Crystal	Symmetry	System	Method	Remark	Result
LiMnSb	P4/nmm	-	r2SCAN + SOC	-	orbital moment per Mn atom (M ∥ c) 0.030 Bohr magnetons; Mn orbital moment for magnetization along the a axis 0.024 Bohr magnetons
Ba4Fe3O10	Cmce	-	r2SCAN+U shifted to the HSE06 gap	-	theoretical onset–gap separation (E_onset − E_gap) 0.01 eV; threshold energy for direct absorption of 10 per micrometer 1.08 eV; optical absorption coefficient for vertical transitions at a wavelength of 589 nm 16 per μm; maximum theoretical PV efficiency for a 0.5-micrometer-thick absorber (direct absorption only) 30.9 %
CuSF	P-1	-	DFT-r2SCAN	-	partial DOS of Cu 3d states at EF per eV and Cu atom 0.32; partial DOS of S 3p states at EF per eV and S atom 0.34; partial DOS of F 2p states at EF per eV and F atom 0.058
Ba2InGaO5	Imma	lanthanum-on-barium substitution, in the growth that favours it most	r2SCAN with HSE06 band edges	further charges may be stable	formation energy at the VBM for charge state +1 -1.70 eV; formation energy at the VBM for charge state 0 1.19 eV
HfZr5	P-62m	-	DFT-r2SCAN	-	lowest plasmon energy 7.83 eV
NaTlIrF6	P-31c	-	DFT-r2SCAN	-	average Bader volume per Na atom 8.4 Å^3; average Bader volume per Tl atom 32.2 Å^3; average Bader volume per Ir atom 12.4 Å^3; average Bader volume per F atom 16.6 Å^3
Ti6NbIn	Pm-3	-	DFT-r2SCAN	-	maximum spin wave speed c_max 15 km s⁻¹
rhombohedral LaAlO3	-	pair made of a magnesium-on-aluminum substitution and a magnesium-on-aluminum substitution	DFT-HSE06	the host may rearrange around Mg_Al–Mg_Al(+1); a level of Mg_Al–Mg_Al may be missing	complex binding energy (positive means attraction) for Mg_{Al} (q = 0) + Mg_{Al} (q = +1) → (Mg_{Al}-Mg_{Al}) (q = +1) 0.52 eV
GeSiS3	P21/c	electrons as charge carriers	r2SCAN + SOC	-	Seebeck coefficient S at T = 300 K and doping concentration 1e+21 cm⁻³ -19 μV K⁻¹
Ba2Sr2PdAu2	C2/m	-	DFT-r2SCAN	-	main component Vzz of the EFG tensor at Au -8.66 ×10²¹ V/m²; asymmetry parameter η of the Au EFG tensor 0.05; size of the Au NMR quadrupolar coupling CQ 115 MHz; position of the highest-frequency peak in the gold NQR spectrum 57.3 MHz
MgTiIrPt	I-4m2	Mössbauer hyperfine parameters of 193Ir	DFT-r2SCAN	-	ΔEQ(Ir) 1.34 mm/s; main component Vzz of the EFG tensor at Ir 8.70 ×10²¹ V/m²; asymmetry parameter η of the Ir EFG tensor 0.00
Li3SbO4	P2/c	tungsten-on-antimony substitution, in the growth that favours it most	r2SCAN with HSE06 band edges	-	midgap formation energy -0.08 eV
Ba2AuZn3In4	P-4m2	-	DFT-r2SCAN	-	main component Vzz of the EFG tensor at Au 1.31 ×10²¹ V/m²; asymmetry parameter η of the Au EFG tensor 0.00
ScPtSi	P-6m2	-	DFT-r2SCAN	-	main component Vzz of the EFG tensor at Pt 37.6 ×10²¹ V/m²; asymmetry parameter η of the Pt EFG tensor 0.00
Li3Cr2O5	P-1	-	r2SCAN+U	-	electron m* at 19° relative to the a–b plane normal 30 m_0
Li2PaSnSe4	P2/m	-	DFT-r2SCAN	-	cohesive energy Ec 4.11 eV per atom; density ρ 5.72 g cm⁻³